Calculated properties

bare cubic TaN(100), distorted, C atom (bonded to H, 2 C and Hf; one of 5 alike) of intact adsorbed HfCp(NMe2)3, coverage 0.65 per nm² | r²SCAN ΔSCF on r²SCAN+rVV10 geometries (remark: not checked against measurements; the thin slab distorts; the surface is metastable, as it has a lower form; the slab is probably too thin, so it may be 0.4 eV off; a bond of the surface opens) | initial-state part of the C 1s shift (relative to C bonded to H, 2 C and Hf in gaseous HfCp(NMe2)3, after adding the adsorbate-free surface's work function): 0.28 eV
GaN(10-10) terminated by one NH2 per top Ga and one H per top N, after NH2→Cl substitution of 4.1 per nm², cell area 0.99 nm² | r²SCAN+rVV10 (remark: from a provisional projection) | arithmetic mean of the Cl-Ga ICOHP over added Cl atoms bonded to 1 Ga: -6.26 eV | average covalent bond order ICOBI between Cl and Ga for newly added Cl bonded to 1 Ga: 0.77
B-Nb2O5 (#15), Nb-site K, Δμi = 0 for all elements, relative to the elemental phases | HSE06 (remark: a hybrid suits this metal reservoir poorly; not checked against measurements) | charge-state -2 formation energy (EF at the VB maximum): 13.97 eV | charge-state -4 formation energy (EF at the VB maximum): 18.29 eV
H2O2* → OOH* + H*, Rh(111), 2.5 Me-amd nm⁻² precoverage, 1.57 nm² cell, Me-amd: N,N'-dimethylacetamidinate | optB88-vdW//rev-vdW-DF2 (remark: the same calculation in rev-vdW-DF2 missed its lab check on clean surfaces' barriers; any barrier to entering the layer is left out; a reactant or product has no intact minimum) | apparent activation energy relative to the gas-phase reactant: -0.41 eV